Task: estimate the MACE-MPA-0 (machine-learned potential) result for TiWNi4 (space group C2/m).
Answer: cell volume per atom 12.5 A^3/atom

Task: estimate the GGA-PBE result for Cu$_2$La (space group P6/mmm) (remark: without LO-TO splitting).
Answer: ω$_{max}$(Γ) 191 cm⁻¹

Q: What does optB88-vdW give for SnO2 (space group C2/c) (remark: doubtful)?
A: The direction-averaged hole mass m$_h$ (harmonic mean) is 1.214 m₀.

Task: estimate the PET-OMat-S+D3(BJ) (machine-learned potential) result for Al$_2$Ga$_2$N$_5$Sc (space group C2/m).
Answer: cell volume per atom 9.4 A^3/atom